formula, symmetry, case, method, remark, surface energy γ [J/m²]
AgCu2SbTe4, I-4, (213) surface, r2SCAN+rVV10, -, 0.43
hexagonal SnZrCu2(10-10), P63/mmc, -, r²SCAN, -, 1.53
tetragonal SnIn2S(102), I-42d, -, r²SCAN, -, 0.45
tetragonal ZnY4Se3(100), I4/mmm, -, r²SCAN, -, 0.69
rhombohedral Tl2Au7(0001), R-3m, -, r²SCAN, -, 0.59
α-lithium orthoborate(11-1), -, -, r2SCAN+rVV10, -, 0.77
YAlCO, R-3m, (01-15) surface, r²SCAN, -, 1.43
cubic Bi4Cu3Nd3(100), I-43d, -, r²SCAN, may be polar, 0.99